Computed values

Q: What does PBE+D3(BJ) give for a 2D sheet of diarsenic trisulfide in P-1 (2-layer stack)?
A: The electron band mass is 1.36 mₑ.

Q: What does MACE-MPA-0 (machine-learned potential) give for a 2D sheet of TaMoAs2I2 in Cm (1 monolayer) (remark: doubtful: it includes the strain energy of another functional's geometry)?
A: The formation energy from the elements is -0.06 eV per atom.

Task: estimate the DFT (PBE) result for V_Se^0 in rock-salt lead(II) selenide in Fm-3m (32-atom cell, Pb-rich growth conditions).
Answer: formation energy E_f 1.06 eV

Q: What does DFT (PBE) give for scandium orthoaluminate in R-3c (remark: doubtful: the cell is unstable against strain in DFT)?
A: The C11 is 216.0 GPa, the C12 is 352.2 GPa, the C13 is 82.40 GPa, the C33 is 298.8 GPa and the C44 is 94.97 GPa.

Task: estimate the DFT (PBEsol) result for Ge_N (site 2 of 4) in α-trisilicon tetranitride (substituted fraction x = 1/16) (remark: doubtful).
Answer: total spin moment per cell 0.500 μ_B and maximum local spin moment 0.079 μ_B

Q: What does DFT (PBE) give for LuSi2NbO8 in I-4m2?
A: The formation energy from the elements is -2.86 eV per atom.

Q: What does DFT-LDA give for V_Ga^0 (next to 3 P and 1 Sb) in ordered GaP0.5As0.25Sb0.25 in R3m (32-atom simulation cell, with respect to the elemental phases) (remark: doubtful: it includes the strain energy of another functional's geometry)?
A: The formation energy E_f is 3.18 eV.

Task: estimate the DFT (PBE) result for a (001)-oriented film of ordered Zr0.5Ti0.5O2 (~8 Å slab cut parallel to the {001} planes of the tetragonal parent structure).
Answer: electron affinity (EA) 3.75 eV

Q: What does PBE0@PBE give for Zn_Cd^0 (site 1 of 2) in CdZn2Te3 in Cm (36 atoms per supercell)?
A: The calculated largest eigenvalue gap in the neighborhood of the Fermi level is 2.400 eV and the calculated E_gap (HOMO-LUMO) is 2.400 eV.

Q: What does DFT (PBE) give for the (0001) face of hcp nickel (thickness t = 4.1 Å)?
A: The spin polarization around the Fermi energy is -80.94 % and the maximum local spin moment is 0.674 μ_B.

Task: estimate the r2SCAN meta-GGA result for the (10-10) surface of Ga5AlN6 in P31m (9.6 Å film) (remark: doubtful: it includes the strain energy of another functional's geometry).
Answer: E_surf 1.91 J m⁻²

Task: estimate the MEAM (force field) result for the (110) face of NiCu in P4/nmm (thickness t = 5.3 Å).
Answer: E_surf 1.61 J m⁻²

Task: estimate the optB88-vdW result for Y4As2S3 in P-6m2.
Answer: formation energy from the elements -1.83 eV per atom

Task: estimate the revPBE result for In3AsSb2 in P3m1 (remark: doubtful).
Answer: density of states within about 0.2 eV of the Fermi energy 0.030 states/eV per atom

Task: estimate the BLYP result for V_Ti^0 in fcc titanium (27 atoms per supercell).
Answer: density of states within about 0.4 eV of the Fermi energy 1.664 states/eV per atom

Task: estimate the MACE-MPA-0 (machine-learned potential) result for MnCoNi in P3m1.
Answer: incompressibility 151 GPa

Task: estimate the DFT (PBEsol) result for the (11-20) face of LiScS2 in P-6m2 (thickness t = 4.3 Å).
Answer: average nearest-neighbor distance 2.455 Å, vertical distance between the film's topmost and bottommost nuclei 2.978 Å and minimum atomic pair distance r_min 2.412 Å

Q: What does optB88-vdW give for a 2D sheet of HfSSe in C2/m (2-layer stack)?
A: The calculated band gap is 0.85 eV.

Experimentally, bulk Al2S3 (P61) has a band gap of 4.1 eV.
Q: What does PBE0@PBE give for the (0001) face of aluminium sulphide in R-3c (thickness t = 5.4 Å)?
A: The calculated band gap is 3.65 eV.

Task: estimate the r2SCAN meta-GGA result for a neutral Sn-on-Ge antisite in Mg2SnGeO6 in R3 (40-atom cell).
Answer: calculated largest eigenvalue gap in the neighborhood of the Fermi level 3.607 eV and calculated E_gap (HOMO-LUMO) 3.607 eV

Task: estimate the PBE+D3(BJ) result for the (001) surface of Cu in Fm-3m (10.9 Å film).
Answer: density of states within about 0.2 eV of the Fermi energy 0.340 states/eV per atom

Task: estimate the r2SCAN meta-GGA result for As_Sc^0 (site 2 of 2) in Sc2AsPO8 in I-4m2 (36 atoms per supercell).
Answer: calculated largest eigenvalue gap in the neighborhood of the Fermi level 3.609 eV and calculated E_gap (HOMO-LUMO) 3.609 eV

Q: What does SevenNet-l3i5 (machine-learned potential) give for Ta_Sr in strontium digallide in P6/mmm (substituted fraction x = 1/8) (remark: doubtful: it relaxed to a cell whose proportions differ from the given one's by over 8%)?
A: The substitution energy E_sub is 2.58 eV.

Task: estimate the DFT (PBE) result for the (11-20) face of Hg2PBr in R3m (thickness t = 6.5 Å).
Answer: electron affinity (EA) 3.93 eV